Simulation summary

| Compound | System | Functional | Remark | Ground-state q$_{Bader}$(Zr) [e] | Bader charge of Zr with the core hole (hole charge included) [e] |
|---|---|---|---|---|---|
| hydroxylated m-ZrO$_{2}$(001) at a bridging OH coverage of 7.5 nm⁻² | surface Zr atom (bonded to 6 O, and to N of the adsorbate; 1.0 Å below the adsorbate-free surface's top heavy atom) beside the adsorbed product of the step O-H* + Hf(NMe2)4 → O-Hf(NMe2)3* + HNMe2, surface coverage 0.93 nm⁻² | r2SCAN on r2SCAN+rVV10 geometries | the product may have lower forms | 2.64 | 2.66 |